Within LDA, Sr2MgAl7 in P-4m2, #115 is found to have a density of states N(E) averaged over approximately EF ± 0.4 eV of 0.284 states/eV per atom.
The (11-20) surface of Mg2Pd4In3 in P-3m1 (4.5 Å film) was studied in SevenNet-0 (machine-learned potential), where its surface energy per unit area equals 0.75 J m-2.
The (0001) facet of Ni3AuBi8 in R-3, #148 (7.5 Å thick) was studied in GGA-PBEsol, where its computed VBM–CBM gap equals 0.00 eV.
Within r²SCAN, BaPbCr2O8 in I-4, #82 is found to have a formation enthalpy of -2.09 eV atom⁻¹.
Within LDA, SrIrSi in P2_13, #198 is found to have a density of states N(E) averaged over approximately EF ± 0.4 eV of 0.595 states/eV per atom.
The (11-20) surface of LaAu2ZnGa2 in P-3m1 (8.7 Å film) was studied in r²SCAN, where its computed VBM–CBM gap equals 0.00 eV.
BaMgCu in P4/nmm was studied in GGA-PBEsol, where its density of states N(E) averaged over approximately EF ± 0.4 eV equals 0.724 states/eV per atom.
Within HSEsol, the (111) facet of Ca2Rh in Fm-3m, #225 (11.8 Å thick) is found to have a computed VBM–CBM gap of 0.00 eV.
AgSnSiSe4 in C2, #5 was studied in GGA-PBEsol, where its lattice constant a equals 8.658 Å, its lattice parameter b equals 10.38 Å, its unit-cell edge length c equals 6.129 Å, its calculated density equals 4.856 g/cm^3, its mean nearest-neighbour (NN) spacing equals 2.395 Å and its mean nearest-neighbour (NN) distance of silicon for a coordination number of 4 equals 2.285 Å.
Sr6Ga9Al14Zn in C222, #21 was studied in HSE, where its density of states N(E) averaged over approximately EF ± 0.4 eV equals 0.202 states/eV per atom.
Pb on the Al site (10-fold site) in LaMn4Al8 in C2/m, #12 (1 of 16 replaced) was studied in LDA (remark: not the ground state; doubtful: it includes the strain energy of another functional's geometry), where its substitution energy equals 1.58 eV.
A neutral Li interstitial defect in TiPtSi in Pnma, #62 (supercell size: 24 atoms) was studied in r²SCAN, where its maximum change in position of a host atom equals 0.287 Å.